First-principles data

mBEEF gives MgCd2Be2Te5 (space group I-4m2, No. 119) (strained +2.25% in shear between [001] and [110]) a computed band gap of 2.15 eV.

DFT (PBEsol) predicts that ordered Sn0.125Si0.875C (space group P-4m2, No. 115) (remark: doubtful) has a mean electronic dielectric constant ε∞ of 7.404, a κl,avg (300 K) of 158.5 W/(m·K), a lattice thermal conductivity perpendicular to the c axis at room temperature of 204.5 W/(m·K), a phonon thermal conductivity along the c-axis at room temperature of 66.49 W/(m·K), an average κL at room temperature (isotopically pure) of 192.7 W/(m·K) and a zero-frequency electronic refractive index (directional average) of 2.721.

MEAM (force field) gives NiCu2 (space group I4/mmm, No. 139) (-2.4% uniaxial deformation along [110], cell otherwise fixed) a ΔE vs. the undeformed cell of 4.341 meV per atom and a σ (uniaxial, tension positive) of -5.147 GPa.

r2SCAN meta-GGA gives K2AuBr2Cl2 (space group Cmmm) (-1% biaxial strain in the (001) plane) (remark: without LO-TO splitting) an ω_max(Γ) of 266 1/cm.

DFT (PBEsol) predicts that Ti4Pt (space group R-3m, No. 166) (at the lattice parameters of V4Pt) has a DOS within ~0.2 eV of EF of 1.168 states/eV per atom.

r2SCAN meta-GGA gives Zr2Mo (space group C2/m) (on the lattice of Ti2Mo) a DOS within ~0.2 eV of EF of 1.077 states/eV per atom, a mean Fermi speed of 4.616 10⁵ m/s, an isotropically averaged Drude plasma energy of 7.180 eV and an orientationally averaged ρλ figure of merit of 5.666 10⁻¹⁶ Ω m².

r2SCAN meta-GGA predicts that ordered Cd0.25Zn0.75S0.25Te0.75 (space group Amm2, No. 38) has an electron effective mass of 0.14 m_0.

r2SCAN+rVV10 gives BaCaNi (space group P2_1/m, No. 11) (-2% [100] uniaxial strain) a computed band gap of 0.00 eV.